crystal, space group, system, functional, remark, result
low-density amorphous structure of InGaZnO₄ at 5.53 grams per cubic centimetre, -, "O atom (neighbours Ga at 1.86 Å (which has 4 O), Ga at 1.94 Å (4 O), In at 2.06 Å (5 O); 2.79 Å from the defect) at interstitial H (charge -1; as H on metal; nearest metals Ga at 1.6 Å, Zn at 1.7 Å, Ga at 3.1 Å, Ga at 3.1 Å and Ga at 3.1 Å)", r2SCAN meta-GGA, such values missed their lab check; a learned potential made the glass; usually not the lowest form at this charge, ¹⁷O quadrupole coupling C_Q (eQV_zz/h) 3.97 MHz; asymmetry ηQ of the quadrupole coupling tensor 0.24
rocksalt-structured Ga₀.₇₅Sc₀.₂₅N with substitutional In at a cation fraction of 12.5%, -, "0 GPa, Ga₃₀Sc₁₂In₆N₄₈ quasirandom supercell, single configuration", DFT-LDA, the same calculation in r2SCAN+rVV10 missed its lab check, energy relative to the wurtzite phase 418.1 meV per formula unit
ZrO₂:Y (6.25 cat%) in the monoclinic P21/c phase with compensating V_O on 1.56% of sites, -, "Zr₃₀Y₂O₆₃ SQS supercell, one configuration, matched to the polar phase's (001) plane at -3% biaxial strain, own lowest-energy orientation", r2SCAN meta-GGA, not checked against measurements, smallest pseudocubic lattice constant 4.935 Å; second-longest pseudocubic lattice parameter 5.137 Å; longest pseudocubic lattice parameter 5.492 Å
elementary step MoCl₄* → MoCl₃* + Cl* on H-covered Mo(110) with 5.3 preadsorbed H atoms per nm², -, surface cell area 1.12 nm², optB88-vdW//rev-vdW-DF2, "the same calculation in rev-vdW-DF2 missed its lab check on clean surfaces' barriers; it may split as it lands; the barrier may be too low, as DFT didn't follow the whole path", forward activation barrier from the adsorbed reactant 0.30 eV
"fluorinated monoclinic HfO2(-111), with 18.3 F per nm²", -, "ligand transfer F* + SiCl4 → Cl* + SiFCl3, which hands Cl to a top Hf atom (originally bonded to 5 F and 3 O; already with 1 Cl in place of as many F), 1.31 nm² cell", r²SCAN+rVV10, "the starting surface has a lower form; the surface is metastable, as it has a lower form", "r(Cl-Hf) at the TS, bond formed 2.71 Å; r(Si-F) at the TS, bond formed 1.84 Å; silicon-chlorine distance in the transition-state geometry, for the bond that breaks 2.26 Å; fluorine-hafnium distance in the transition-state geometry, for the bond that breaks 2.06 Å; lower bound on the imaginary frequency of the transition state 24 cm-1"
gas-phase conversion of GeH₄ to GeH₃OCH₃ via protonolysis by CH₃OH with release of H₂, -, -, ωB97M-V//ωB97X-D3(BJ), -, ΔH_rxn at 298 K -11.8 kJ/mol; reaction free energy ΔG at 100 °C and 1 bar -5.3 kJ/mol; reaction free energy ΔG at 200 °C and 1 bar -3.9 kJ/mol; reaction free energy ΔG at 300 °C and 1 bar -2.8 kJ/mol; reaction free energy ΔG at 400 °C and 1 bar -2.0 kJ/mol
fluorinated α-Al₂O₃(0001) with 15.3 F/nm², -, "reaction Al* + 3 F* + 2 NMe3(g) → Al vacancy + AlF3(NMe3)2(g) at a top Al atom (originally bonded to 3 O and 3 F), 1.37 nm² surface cell", ωB97M-V//r²SCAN+rVV10, not checked against measurements, overall ΔE per removed atom 1.56 eV
t-phase HfO₂ (space group P42/nmc) with 3.12 cation% Lu and 3.12 cation% Ta, -, "0 GPa, Hf₃₀LuTaO₆₄ quasirandom supercell, single configuration", DFT (PBEsol), "not checked against measurements; the cell is held, and may deform if free", mean electronic dielectric constant 5.18
MgNi₂P, "Pnma, No. 62", "r2SCAN-relaxed structure, c < b < a", r2SCAN meta-GGA, -, "ρλ along the a axis at constant λ 40.0 ×10⁻¹⁶ Ω m²; resistivity–mean free path product for transport along b, constant-λ approximation 22.0 ×10⁻¹⁶ Ω m²; ρ₀λ product along c (constant mean free path approximation) 19.4 ×10⁻¹⁶ Ω m²; ρ0λ from the directionally averaged conductivity in the constant-mean-free-path approximation 24.6 ×10⁻¹⁶ Ω m²"
otherwise H-covered Ge(001)-2×1, -, "reaction Cl* + H* → HCl(g) (recombinative desorption) at the two atoms of one dimer (Ge-Cl and Si-H), 2.56 nm² cell", HSE06-D3(BJ)//r²SCAN+rVV10 with a ωB97M-V cluster correction, r2SCAN+rVV10 missed its lab check on barriers; the saddle may be that of another motion, reaction barrier 2.33 eV; reverse barrier from the adsorbed products 0.02 eV; overall kinetic barrier for reaction and desorption (largest cumulative climb between any state and a later one) 2.50 eV
an isolated pair of neutral Se and Ir atoms, -, "lowest electronic state found, relative to the separate atoms", scalar-relativistic Hartree-Fock, "not checked against measurements; lacks spin-orbit coupling, which matters here", energy relative to the separated atoms at R = 1.8 Å 2.839 eV; energy relative to the separated atoms at R = 2 Å -0.274 eV
pair of neutral H and Ar atoms in vacuum, -, lowest electronic state identified, scalar-relativistic r²SCAN, -, HOMO eigenvalue at an interatomic distance of 0.05 Å -2.54 eV; HOMO eigenvalue at an interatomic distance of 0.07 Å -2.54 eV; HOMO eigenvalue at an interatomic distance of 0.1 Å -2.54 eV; HOMO eigenvalue at an interatomic distance of 0.125 Å -2.54 eV; HOMO eigenvalue at an interatomic distance of 0.15 Å -2.54 eV; HOMO eigenvalue at an interatomic distance of 0.2 Å -2.54 eV
amorphous ternary oxide containing indium and gallium in a mole ratio of 3 to 1, -, "O atom (bonded to 3 In; 3.36 Å from the defect) at interstitial H (charge -1; as H on metal; nearest metals In at 1.9 Å, In at 2.0 Å, In at 3.2 Å, In at 3.4 Å and In at 3.5 Å)", r2SCAN meta-GGA, "not checked against measurements; a learned potential made the glass; usually not the lowest form at this charge; without the cell's charged background, about 0.2 eV higher per unit of positive charge; with the core hole its sign may differ", initial-state O 1s core-level binding energy shift relative to the O average in the defect-free film -0.23 eV; initial-state ΔBE(O 1s) vs. the same atom without the defect -0.02 eV
dissociative electron attachment to gas-phase InBr₂I yielding I⁻ and InBr₂, -, -, CCSD(T)//ωB97X-D3(BJ), not checked against measurements, thermodynamic threshold (T = 0 K) -0.37 eV
a-SiO₂ with a surface OH coverage of 4.1 per nm², -, "reaction O-H* + Ru(chd)(CO)3 → O-Ru(CO)3(chd·H)* (Ru(chd)(CO)3 = tricarbonyl(1,3-cyclohexadiene)ruthenium) at a full inhibitor layer of (dimethylamino)trimethylsilane (bound by SiMe3(NMe2) + H* → SiC3H9* + C2H7N; 2.8 per nm²), less one molecule per cell,, at a gas pressure of 10 Pa, in a 1.45 nm² simulation cell", transition-state theory on ωB97M-V//r²SCAN+rVV10, not checked against measurements; one patch of a glass that a learned potential made; the slab has a lower form; with estimated vibrations, "common logarithm of the forward reaction rate coefficient (per second, from the adsorbed state) at 250 °C -5.1"
Rh(acac) adsorbed on Rh(111) precovered with 2.5 I per nm², -, "1.57 nm² cell, acac: acetylacetonate", rev-vdW-DF2, -, "shortest adsorbate-surface Rh-Rh bond length 2.48 Å; closest C(ads)–Rh(surf) contact 2.21 Å; closest O(ads)–Rh(surf) contact 2.18 Å; longest C–C bond in the adsorbed species 1.51 Å; r_max(Rh–O), adsorbate-internal bonds 2.11 Å; r_max(C–O), adsorbate-internal bonds 1.36 Å"
"Si(100)-(2×1), with one OH and one H on each dimer, and every OH on the same side of the row", -, "band of the O-H stretch of OH bonded to Si (2 modes per cell) at the reacting site before the step O-H* + Hf(NEtMe)4 → O-Hf(NEtMe)3* + HNEtMe, 1.2 nm² cell", r²SCAN+rVV10, -, intensity-weighted band center in the harmonic approximation 3782 cm-1; anharmonicity-corrected wavenumber (Morse model) 3593 cm-1; ω_harm (D in place of H) 2754 cm-1
amorphous In-Ga oxide (In:Ga = 1:5), -, "O atom (bonded to 3 Ga at 1.88 to 1.95 Å) (the lower in coupling of 2 such), defect-free, quenched sample 2", LAK on r²SCAN geometries, such values missed their lab check; a learned potential made the glass, ¹⁷O quadrupole coupling C_Q (eQV_zz/h) 4.05 MHz
amorphous 2:3:1 indium-gallium-zinc oxide, -, "O atom (bonded to 1 In and 2 Ga at 1.79 to 2.11 Å), quenched, defect-free, sample ID 2", HSE06 on r²SCAN geometries, "such values missed their lab check; a learned potential made the glass; the sign means little, as η is near 1", ¹⁷O quadrupole coupling C_Q (eQV_zz/h) -4.80 MHz
"model Ru native oxide: disordered RuO₂ overlayer on Ru(0001), 3.8 OH per nm²", -, "butanethiol adsorbed, 1.57 nm² supercell", optB88-vdW//r²SCAN+rVV10, not checked against measurements; its electronic state is in doubt; one patch of a glass that a learned potential made, "adsorption energy for molecular (undissociated) adsorption, negative if favorable -1.65 eV"
MoP, P-6m2, "free-standing 0.84 nm thick (10-10) film, 6 atomic layers, unlike faces with the top one P-terminated", r2SCAN meta-GGA, this method missed its lab check on elements' work functions, average work function of the top and bottom surfaces 4.74 eV
"Si₃Ge:P (space group P-4m2, 4.17% of Si sites, [P] = 1.5×10²¹ cm⁻³)", -, "ordered alloy, periodic array of neutral dopants, site beside 4 Si, at the undoped r2SCAN lattice, site symmetry -42m, no spin-orbit coupling", LAK on r²SCAN geometries, "the same calculation in HSE06 missed its lab check; another form is close in energy, and other methods may prefer it; the sampled k-points may miss some valleys", optical mass of the pristine host at the same free-electron density with compensating jellium 0.473 m0; unscreened Drude plasma energy with the dopants replaced by jellium at the same free-electron density 2.10 eV
gaseous Mg(SiH3)2, -, name: bis(silyl)magnesium, CCSD(T)//ωB97X-D3(BJ), not checked against measurements, vertical IE 8.55 eV; ionization energy (adiabatic) 8.01 eV; vertical electron affinity 0.10 eV; adiabatic electron affinity (AEA) 0.79 eV; vertical detachment energy (VDE) of the anion 1.41 eV
the aqueous cleavage of the Si-O bond of Si(OH)3-OB(OH)2 (a cluster model of borosilicate glass) by HF, -, "3 further explicit waters, etchant at 1 mol/L, an alternative to the lowest path found, associative path", ωB97M-V/SMD//B3LYP-D4, this method missed its lab check, "overall free-energy barrier ΔG‡ (25 °C, largest climb from the reactants or any earlier minimum) 66.1 kJ/mol"
the gas-phase dissociative electron attachment e⁻ + MoMeF5 → MoF5 + CH3⁻, -, -, r²SCAN-D4//ωB97X-D3(BJ), not checked against measurements, thermodynamic threshold (T = 0 K) 1.35 eV
amorphous 1:3:2 indium-gallium-zinc oxide, -, "Ga atom (neighbours O at 1.85, 1.87, 1.92, 2.01 and 2.07 Å; nearest metal Ga at 2.80 Å; 5.24 Å from the defect) at an O vacancy (charge +1; the missing O was bonded to 2 In, 1 Ga and 1 Zn; nearest metals In at 2.0 Å, In at 2.0 Å, Ga at 2.2 Å, Zn at 2.5 Å and Zn at 3.6 Å)", LAK on r²SCAN geometries, not checked against measurements; a learned potential made the glass; the isotropic part lacks core polarization; this form is never the stable one in HSE06, isotropic hyperfine coupling a_iso of gallium-69 45.5 MHz; smallest-magnitude principal value of the ⁶⁹Ga hyperfine tensor 43.6 MHz; ⁶⁹Ga hyperfine principal value (intermediate in magnitude) 43.9 MHz; ⁶⁹Ga hyperfine tensor eigenvalue of greatest magnitude 48.9 MHz
an isolated pair of neutral Sn and Ir atoms, -, "lowest electronic state found, relative to the separate atoms", scalar-relativistic LDA, "not checked against measurements; lacks spin-orbit coupling, which matters here", energy relative to the separated atoms at R = 1.8 Å 2.730 eV; energy relative to the separated atoms at R = 2 Å -3.171 eV; energy relative to the separated atoms at R = 2.2 Å -5.238 eV
IrAl, "Pm3̄m, No. 221", complex of one Al atom on an Ir site and one Ir vacancy, RPBE, not checked against measurements; pairs of vacancies form at almost no cost in this crystal, pair binding energy (isolated defects minus complex) for Ir vacancy and Al on Ir's site 0.13 eV
COOH adsorbed on Sc/Si-terminated ScSi(010) (axes c < a < b), -, -, rev-vdW-DF2, this method missed its lab check; the program warned about an electronic state, formation energy w.r.t. H₂O(g) + CH₄(g) + H₂(g) 0.62 eV
amorphous In-Ga-Zn oxide (In:Ga:Zn = 10:1:1), -, "In atom (neighbours O at 2.10, 2.11, 2.15, 2.27 and 2.34 Å; H at 1.89 Å; nearest metal Zn at 2.93 Å; 1.89 Å from the defect) at interstitial H (charge -1; as H on metal; nearest metals In at 1.9 Å, In at 1.9 Å, In at 2.4 Å, Zn at 2.7 Å and In at 3.0 Å)", HSE06 ΔSCF on r²SCAN geometries, "not checked against measurements; a learned potential made the glass; usually not the lowest form at this charge; without the cell's charged background, about 0.2 eV higher per unit of positive charge", In 3d XPS binding energy shift vs. the mean over In atoms in the defect-free film -0.45 eV
HfZrO₄ (HZO), "Pc, No. 7", "vacancy–H complex (V_O–Hᵢ), ordered alloy, ground-state structure in each charge state", DD-r²SCAN, the supercell may bias an open shell's anisotropy; not checked against measurements, "lowest eigenvalue of the elastic dipole tensor in charge state -2, with the Fermi level at the VBM (positive for lattice expansion) -4.0 eV; intermediate principal value of the elastic dipole tensor (positive = expansive) for charge state -2, Fermi level at the VBM 2.5 eV; P1 in the -2 charge state for EF = Ev (elastic dipole principal values ordered P1 ≥ P2 ≥ P3, positive for dilatation of the crystal) 12.1 eV"
the gas-phase dissociation HfF4(SMe2) → HfF4 + Me2S, -, -, B2GP-PLYP-D3(BJ)//ωB97X-D3(BJ), not checked against measurements, bond dissociation energy D_0 0.85 eV